Crystal  Symmetry  System  Method  Result
Be2B3C2N7  P1  -  the Bethe-Salpeter equation (on r2SCAN's bands)  BSE binding energy of the lowest singlet exciton 0.446 eV; singlet–triplet exchange splitting of the lowest exciton 111.5 meV; lowest bright exciton oscillator strength for optimally polarised light 7.2 per nm³; total oscillator strength per unit volume of the lowest-energy bright exciton 2.39 per nm³; splitting between the lowest singlet and the first non-dark singlet 0.000 meV; splitting between the lowest singlet and the lowest bright exciton 0.000 meV
CsAlTiO4  Pna21  gap: G0W0  the Bethe-Salpeter equation (on r2SCAN's bands)  BSE binding energy of the lowest singlet exciton 2.430 eV; splitting between the lowest singlet and the lowest bright exciton 379 meV; splitting between the lowest singlet and the first non-dark singlet 5 meV; total oscillator strength per unit volume of the lowest-energy bright exciton 0.23 per nm³; lowest bright exciton oscillator strength for optimally polarised light 0.7 per nm³; singlet–triplet exchange splitting of the lowest exciton 214.1 meV
KIn4(PF6)4Br  I4  gap: G0W0  the Bethe-Salpeter equation (on r2SCAN's bands)  BSE binding energy of the lowest singlet exciton 1.576 eV; splitting between the lowest singlet and the lowest bright exciton 0.000 meV; splitting between the lowest singlet and the first non-dark singlet 0.000 meV; total oscillator strength per unit volume of the lowest-energy bright exciton 2.71 per nm³; lowest bright exciton oscillator strength for optimally polarised light 8.1 per nm³; singlet–triplet exchange splitting of the lowest exciton 1220.6 meV
RbZnCl3  Cmcm  gap: G0W0  the Bethe-Salpeter equation (on r2SCAN's bands)  BSE binding energy of the lowest singlet exciton 1.185 eV; splitting between the lowest singlet and the lowest bright exciton 24 meV; splitting between the lowest singlet and the first non-dark singlet 24 meV; total oscillator strength per unit volume of the lowest-energy bright exciton 1.96 per nm³; lowest bright exciton oscillator strength for optimally polarised light 5.9 per nm³; singlet–triplet exchange splitting of the lowest exciton 277.9 meV